Calculated properties

According to G0W0@ωB97X-D3(BJ)//ωB97X-D3(BJ), gaseous WO2(OtBu)2 (name: bis(tert-butoxo)dioxotungsten) (remark: not checked against measurements) has a binding energy of the occupied level numbered 7 from the HOMO, degenerate sets counted once of 12.9 eV, a binding energy of the occupied level numbered 8 from the HOMO, degenerate sets counted once of 13.0 eV, a binding energy of the occupied level numbered 9 from the HOMO, degenerate sets counted once of 13.3 eV, a binding energy of the occupied level numbered 10 from the HOMO, degenerate sets counted once of 13.4 eV, a binding energy of the occupied level numbered 11 from the HOMO, degenerate sets counted once of 13.5 eV and a binding energy of the occupied level numbered 12 from the HOMO, degenerate sets counted once of 13.6 eV. At the LAK with a full core hole on r²SCAN geometries level, an O atom (neighbours Ga at 1.79 Å (which has 4 O), In at 2.08 Å (6 O), In at 2.19 Å (6 O)) in amorphous phase of InGaZnO4 (3 K/ps quench) (melt-quench model no. 7, without defects, 1 eV smearing, energy calibration from the experimental ZnO peak position) (remark: not checked against measurements; a learned potential made the glass) shows an O K-edge σ_abs at peak 1 of 3 of 0.93 Mb, a peak absorption cross section at the oxygen K edge (2nd peak out of 3) of 0.81 Mb and an O K-edge absorption cross section at the 3rd of 3 peaks of 0.45 Mb. According to r²SCAN+rVV10, the etch step *PH + HF(g) → F (on 1 In) + *PH-H (HF splitting its H-F bond; once the site has reacted with 1 HF) on unpassivated InP(110) surface (lateral cell size: 1.47 nm²) (remark: the saddle covers only a later part of the step; charges from the smooth valence density) has a Bader charge QB (reacting In, TS) of 1.28 e, a Bader charge QB (reacting P, TS) of -0.07 e, a Bader charge QB (reacting F, TS) of -0.72 e and a Bader charge QB (reacting H, TS) of 0.36 e. According to PW6B95-D3(BJ)//ωB97X-D3(BJ), the reactant complex of the gas-phase protolysis SiBr2(OH)2 + H2O → SiBr(OH)3 + HBr (singlet) (remark: not checked against measurements) has a relative enthalpy ΔH at 298 K (isolated reactants taken as zero) of -28.9 kJ/mol. According to harmonic transition-state theory on rev-vdW-DF2, the elementary step CH2CCHC(CH)O* → CH2CCHCO* + CH* on RuAl(110) with mixed Al/Ru termination (remark: this method missed its lab check on barriers) has a log10 of the forward rate constant in s⁻¹ at 200 °C of 8.3, a log10 of the forward rate constant in s⁻¹ at 300 °C of 9.2, a log10 of the forward rate constant in s⁻¹ at 400 °C of 9.8 and a log10(k_rev/s⁻¹) at 300 °C, per site at unit coverages of 4.7. According to r²SCAN+rVV10, orthorhombic antipolar ZrO2 (space group No. 61, Pbca) containing uncompensated oxygen vacancies on 1.56% of the O sublattice (lattice-matched to the (001) plane of the polar phase at +2% biaxial strain, in its own lowest-energy orientation, Zr32O63 supercell) has a volume per cation of 34.33 Å^3 and a (σxx + σyy)/2 with z along the plane normal, tensile positive of 7.5 GPa. At the RPBE//r²SCAN+rVV10 level, the etch reaction ScF3(s) + 2 H2O(g) → ScF(OH)2(g) + 2 HF(g) of ScF3(s) (Pm-3m) (remark: only r2SCAN+rVV10 has a lab check's verdict) shows a ΔE_overall per atom removed of 3.76 eV. At the TASK level, O replacing N near the interface of Si3N4 on the polar Al0.25Ga0.75N surfaces (in Al0.25Ga0.75N, 4.1 Å from the metal-polar Al0.25Ga0.75N(0001)/Si3N4 interface (no. 1)) (remark: one site in one model; the same calculation in HSE06 missed its lab check) shows a +1/-1 trap level above the Al0.25Ga0.75N valence band edge of 3.62 eV.